GaP(110) covered by NiGe(011) / r²SCAN+rVV10 (remark: this method failed a lab check: work of separation) / work of interfacial separation 1.57 J/m^2
bcc W(100) covered by HfO2(010) [Pbca] / r²SCAN+rVV10 (remark: this method missed its lab check) / static dielectric constant κ of the film's parent bulk crystal perpendicular to the interface 22.4 / bulk high-frequency dielectric constant of the film material along the film normal 4.88
junction between β-Al1.5In0.25Ga0.25O3 and β-Ga0.75Al1.25O3, (010) orientation, at the in-plane lattice constant of β-Al1.5In0.25Ga0.25O3 / a dielectric-dependent hybrid + spin-orbit coupling / conduction band lineup (β-Ga0.75Al1.25O3 measured from β-Al1.5In0.25Ga0.25O3) 0.382 eV / calculated E_g(β-Al1.5In0.25Ga0.25O3) 6.358 eV / calculated E_g(β-Ga0.75Al1.25O3) 6.612 eV
La2Hf2O7(110) covered by Cd(0001) / r²SCAN+rVV10 / shortest interatomic distance across the interface 2.35 Å / interfacial dipole shift 1.06 eV
TlF(100) covered by BeO(10-10) / r²SCAN+rVV10 / work of interfacial separation 0.31 J/m^2 / shortest interatomic distance across the interface 3.06 Å / interfacial dipole shift -0.03 eV
GaAs0.875P0.125/GaAs0.8125Sb0.1875 on GaAs(001) / HSE06 + spin-orbit coupling / conduction band lineup (GaAs0.8125Sb0.1875 measured from GaAs0.875P0.125) -0.076 eV / valence band lineup (GaAs0.875P0.125 measured from GaAs0.8125Sb0.1875) -0.336 eV / calculated E_g(GaAs0.875P0.125) 1.401 eV / calculated E_g(GaAs0.8125Sb0.1875) 0.989 eV
P-3m1 Nd2O2S(01-11) on P-3m1 BaMg2P2(0001) / r²SCAN+rVV10 with HSE06 band edges (remark: 4f levels left out) / valence band lineup (Nd2O2S measured from BaMg2P2) -1.94 eV / conduction band lineup (Nd2O2S measured from BaMg2P2) 0.20 eV
Sc/3C-SiC(110) Schottky contact / DFT (r2SCAN) / specific interface energy γ_i -0.04 J/m^2